[r2SCAN] TiPd3Cu in Cmcm: d_NN(Ti–Pd) = 2.59 Å, d_NN(Pd–Cu) = 2.62 Å
[r2SCAN+rVV10] C18H20O in P-1: d_NN(C–H) = 1.08 Å, NN C–C separation = 1.34 Å, d_NN(C–O) = 1.37 Å
[r2SCAN+U] K2Cu3As4O12 in C2/m: d_NN(As–O) = 1.66 Å, d_NN(Cu–O) = 1.95 Å, d_NN(K–O) = 2.79 Å
[r2SCAN+rVV10] CsTlGeOS2 in C2/m: d_NN(Ge–O) = 1.83 Å, d_NN(Ge–S) = 2.15 Å, d_NN(Tl–S) = 2.85 Å, d_NN(Cs–O) = 3.22 Å
[r2SCAN] Sc3Zr3FeBi2 in P-62m: d_NN(Zr–Fe) = 2.66 Å, d_NN(Sc–Fe) = 3.06 Å, d_NN(Zr–Bi) = 3.09 Å
[r2SCAN] NbFePd6 in P4/mmm: d_NN(Nb–Pd) = 2.75 Å, NN Pd–Pd separation = 2.75 Å, d_NN(Fe–Pd) = 2.76 Å
[r2SCAN+rVV10] YAgSnCl6 in P-31c: d_NN(Y–Cl) = 2.64 Å, d_NN(Ag–Cl) = 2.73 Å, d_NN(Sn–Cl) = 2.83 Å
[r2SCAN] Fe3Sn2S2 in R-3m: d_NN(Fe–S) = 2.25 Å, d_NN(Fe–Sn) = 2.75 Å
[r2SCAN] RuZn13 in C2/m: NN Zn–Zn separation = 2.51 Å, d_NN(Ru–Zn) = 2.54 Å
[r2SCAN] Ti4Nb2In2C in I4/mmm: d_NN(Nb–C) = 2.15 Å, d_NN(Ti–C) = 2.16 Å, d_NN(Ti–In) = 2.93 Å
[r2SCAN] SrZnAl in C2/m: d_NN(Zn–Al) = 2.68 Å, d_NN(Sr–Zn) = 3.21 Å
[r2SCAN] inverse perovskite Dy3InN: d_NN(Dy–N) = 2.40 Å, d_NN(Dy–In) = 3.39 Å
[r2SCAN+rVV10] Cs3Cu2HgCl9 in P-3m1: d_NN(Cu–Cl) = 2.44 Å, d_NN(Hg–Cl) = 2.65 Å, d_NN(Cs–Cl) = 3.52 Å
[r2SCAN] RbTl2Ga3F12 in R-3m: d_NN(Ga–F) = 1.83 Å, d_NN(Tl–F) = 2.59 Å, d_NN(Rb–F) = 2.77 Å
[r2SCAN+rVV10] CsTl3In2Cl6 in C2/m: d_NN(In–Cl) = 2.86 Å, d_NN(Tl–Cl) = 3.07 Å, d_NN(Cs–Cl) = 3.39 Å
[r2SCAN+rVV10] C5H5BrCuIN2 in P21/c: d_NN(N–H) = 1.01 Å, d_NN(C–H) = 1.08 Å, d_NN(C–N) = 1.35 Å, NN C–C separation = 1.38 Å, d_NN(C–Br) = 1.90 Å, d_NN(Cu–N) = 2.03 Å
[r2SCAN] Sc2Rh5ZnSi2 in P4/mbm: d_NN(Rh–Si) = 2.35 Å, d_NN(Rh–Zn) = 2.66 Å, d_NN(Sc–Si) = 2.66 Å
[r2SCAN+rVV10] NiCrTe4 in C2/m: d_NN(Ni–Te) = 2.59 Å, d_NN(Cr–Te) = 2.68 Å
[r2SCAN] Y2AlB2 in Cmmm: NN B–B separation = 1.82 Å, d_NN(Y–B) = 2.66 Å, d_NN(Al–B) = 2.83 Å
[r2SCAN+rVV10] NaLaCdTe3 in Cmcm: d_NN(Cd–Te) = 2.80 Å, d_NN(La–Te) = 3.21 Å, d_NN(Na–Te) = 3.40 Å
[r2SCAN] K3Sc(IO3)6 in P-1: d_NN(I–O) = 1.79 Å, d_NN(Sc–O) = 2.07 Å, d_NN(K–O) = 2.69 Å
[r2SCAN+U] NaAg2CrCl6 in P21/c: d_NN(Cr–Cl) = 2.35 Å, d_NN(Ag–Cl) = 2.65 Å, d_NN(Na–Cl) = 2.69 Å
[r2SCAN+rVV10] Cs3Tl3PbI8 in R-3m: d_NN(Pb–I) = 3.26 Å, d_NN(Tl–I) = 3.49 Å, d_NN(Cs–I) = 3.78 Å
[r2SCAN+rVV10] Pb3Bi2Se6 in R-3m: d_NN(Bi–Se) = 2.87 Å, d_NN(Pb–Se) = 3.04 Å
[r2SCAN+rVV10] Ca2LaSe3 in Immm: d_NN(Ca–Se) = 2.93 Å, d_NN(La–Se) = 2.99 Å
[r2SCAN+rVV10] C12H14O4S in P21: d_NN(C–H) = 1.08 Å, d_NN(C–O) = 1.21 Å, NN C–C separation = 1.39 Å, d_NN(O–S) = 1.44 Å
[r2SCAN] Sc2CoAgGa4 in Amm2: d_NN(Co–Ga) = 2.45 Å, NN Ga–Ga separation = 2.47 Å, d_NN(Ag–Ga) = 2.58 Å, d_NN(Sc–Co) = 2.70 Å, d_NN(Sc–Ag) = 2.80 Å
[r2SCAN] K2PtIn2O6 in C2/m: d_NN(Pt–O) = 2.04 Å, d_NN(In–O) = 2.19 Å, d_NN(K–O) = 2.69 Å
[r2SCAN] TlIO2F2 in Pca21: d_NN(I–O) = 1.79 Å, d_NN(I–F) = 2.01 Å, d_NN(Tl–F) = 2.77 Å
[r2SCAN+rVV10] K2AgSbS4 in Pnn2: d_NN(Sb–S) = 2.35 Å, d_NN(Ag–S) = 2.48 Å, d_NN(K–S) = 3.16 Å
[r2SCAN] Y5Pd4Cu in P4/mmm: d_NN(Y–Cu) = 3.01 Å, d_NN(Y–Pd) = 3.02 Å
[r2SCAN] NbNi4 in Imma: NN Ni–Ni separation = 2.34 Å, d_NN(Nb–Ni) = 2.53 Å